{"formula": "Pt₃YP", "sg": "P4mm", "case": "-3% equibiaxial strain in (001)", "xc": "r2SCAN+SOC", "calculated band gap [eV]": 0.00}
{"formula": "Ni₂ZrB₂", "sg": "I4/mmm", "xc": "r2SCAN+rVV10", "volume [Å³/atom]": 10.2}
{"formula": "Mg₅CaAs₄", "sg": "P-3m1", "case": "-4.5% equibiaxial strain in (10-10)", "xc": "HSE12", "calculated smallest direct gap [eV]": 2.217, "energy relative to the unstrained cell [meV/atom]": 31.77, "mean in-plane stress, positive in tension [GPa]": -5.442}
{"formula": "Mg2SnSiP4", "sg": "I-4", "xc": "r²SCAN", "density [g/cm³]": 2.905, "mean distance to the nearest neighbour [Å]": 2.358, "lattice constant a [Å]": 5.792, "lattice constant c [Å]": 10.88, "mean distance from Si to its 4 nearest neighbours [Å]": 2.253, "mean distance from Sn to its 4 nearest neighbours [Å]": 2.516}
{"formula": "KSeO₂H", "sg": "P2₁/m", "xc": "HSE06", "remark": "doubtful", "hole mass (harmonic mean over directions) [m_e]": 1.879}
{"formula": "Ga4AlBN6", "sg": "R3", "case": "+2% uniaxial strain along [0001], other dimensions held", "xc": "r²SCAN", "mean distance to the nearest neighbour [Å]": 1.792, "shortest distance from B to its first shell of neighbours [Å]": 1.647, "longest distance from B to its first shell of neighbours [Å]": 1.709}
{"formula": "AuPtPdTi", "sg": "I-4m2", "xc": "EAM (force field)", "remark": "without LO-TO splitting", "highest zone-center phonon frequency [cm-1]": 233}
{"formula": "AlMg₂CuS₄", "sg": "I-42m", "xc": "r²SCAN", "mean electron effective mass [m_e]": 0.25}